Within PBEsol, GeSi4C in P3m1 (-2% biaxial strain in the (0001) plane) (remark: doubtful) is found to have a strain energy Es of 8.097 meV per atom.
delafossite InCuO2 (uniaxial [0001] strain of -3%) was studied in PET-OMat-S+D3(BJ) (machine-learned potential), where its strain energy Es equals 9.457 meV per atom and its uniaxial stress σ (positive in tension) equals -7.203 GPa.
Within PET-OMat-S (machine-learned potential), MoWO6 in P4cc, no. 103 (under biaxial strain of -1% in the (110) plane) is found to have a strain energy Es of 2.156 meV per atom and a mean biaxial stress (tension positive) of -2.635 GPa.
Ti4CN3 in R-3m, no. 166 (under biaxial strain of +3% in the (0001) plane) was studied in GFN1-xTB (tight binding), where its strain energy Es equals 22.19 meV per atom and its mean biaxial stress (tension positive) equals 11.26 GPa.
A sheet of ZrSe2 (+6% in-plane uniaxial strain perpendicular to the shortest lattice vector, other dimensions fixed) was studied in PET-MAD-S 1.6+D3(BJ) (machine-learned potential), where its strain energy Es equals 30.54 meV per atom and its uniaxial membrane stress (negative in compression) equals 3.774 N/m.
SnBaGe3O9 in P-6c2, no. 188 (under biaxial strain of +1.2% in the (10-10) plane) was studied in PBEsol, where its strain energy Es equals 2.021 meV per atom and its mean biaxial stress (tension positive) equals 1.947 GPa.
Within MACE-MPA-0 (machine-learned potential), Cd5Zn2SSe6 in R3m (+1.5% biaxial strain in the (10-10) plane) is found to have a strain energy Es of 2.670 meV per atom and a mean biaxial stress (tension positive) of 1.029 GPa.
Within PBE, cristobalite-type BAsO4 (uniaxial [110] strain of +2%) is found to have a strain energy Es of 0.824 meV per atom and a uniaxial stress σ (positive in tension) of 1.419 GPa.
Within PBEsol, ZrHfO4 in P-4m2, no. 115 (uniaxial [110] strain of +1.6%) is found to have a strain energy Es of 3.686 meV per atom and a uniaxial stress σ (positive in tension) of 7.009 GPa.
A sheet of Al4TeSe2S (both in-plane lattice constants changed by +1.5%) was studied in LDA, where its strain energy Es equals 3.588 meV per atom and its mean in-plane 2D stress (positive = tensile) equals 1.310 N/m.
InScLu2N4 in I-4m2, no. 119 (under biaxial strain of -2.25% in the (110) plane) was studied in PBEsol, where its strain energy Es equals 17.63 meV per atom and its mean biaxial stress (tension positive) equals -9.925 GPa.
Within PBEsol, Al2NP in P3m1 (-1% biaxial strain in the (0001) plane) is found to have a strain energy Es of 2.280 meV per atom and a mean biaxial stress (tension positive) of -2.425 GPa.
Within PBEsol, tetragonal ZrO2 (uniaxial [001] strain of +3%) is found to have a strain energy Es of 7.878 meV per atom and a uniaxial stress σ (positive in tension) of 7.607 GPa.
TaAs2 in C2/m (+1.6% biaxial strain in the (010) plane, other dimensions held) was studied in PW91, where its strain energy Es equals 9.896 meV per atom and its mean biaxial stress (tension positive) equals 5.180 GPa.
Mo4Ta3Ti in Cmm2, no. 35 (under biaxial strain of +0.5% in the (010) plane) was studied in PET-OMat-S (machine-learned potential), where its strain energy Es equals 0.728 meV per atom and its mean biaxial stress (tension positive) equals 1.324 GPa.
Within PBE, MgZn3O4 in P3m1 (-2.4% biaxial strain in the (0001) plane) is found to have a strain energy Es of 9.940 meV per atom and a mean biaxial stress (tension positive) of -5.337 GPa.
Within PBEsol+D3(BJ), CaSO4 in F-43m, no. 216 (uniaxial [111] strain of +1%) is found to have a strain energy Es of 0.139 meV per atom and a uniaxial stress σ (positive in tension) of 0.181 GPa.
AlGa2Sb3 in P3m1, no. 156 (under biaxial strain of -1% in the (10-10) plane) was studied in PBEsol, where its strain energy Es equals 2.056 meV per atom and its mean biaxial stress (tension positive) equals -1.154 GPa.
Ni6ScC2Te2 in Pm, no. 6 (ε_biax = +2.4% in the (100) plane, all other strains zero) was studied in MACE-MPA-0 (machine-learned potential), where its strain energy Es equals 7.262 meV per atom and its mean biaxial stress (tension positive) equals 3.196 GPa.
YbH2 in Pnma, no. 62 (uniaxial [100] strain of -1%) was studied in PBEsol (remark: 4f levels left out), where its strain energy Es equals 0.252 meV per atom and its uniaxial stress σ (positive in tension) equals -0.662 GPa.
Within PET-MAD-S 1.6 (machine-learned potential), TiSi2O6 in C222, no. 21 (ε_biax = -2.25% in the (100) plane, all other strains zero) is found to have a strain energy Es of 11.60 meV per atom and a mean biaxial stress (tension positive) of -5.400 GPa.
antifluorite Na2S in Fm-3m (-1.6% biaxial strain in the (001) plane) was studied in r2SCAN, where its strain energy Es equals 2.957 meV per atom and its mean biaxial stress (tension positive) equals -1.119 GPa.
Within r2SCAN, ZnMgO2 in R-3m, no. 166 (uniaxial [0001] strain of -0.75%) is found to have a strain energy Es of 0.530 meV per atom and a uniaxial stress σ (positive in tension) of -2.304 GPa.
Zn4MgO5 in R-3m, no. 166 (under biaxial strain of -0.5% in the (0001) plane) was studied in MACE-MPA-0 (machine-learned potential), where its strain energy Es equals 0.521 meV per atom and its mean biaxial stress (tension positive) equals -1.672 GPa.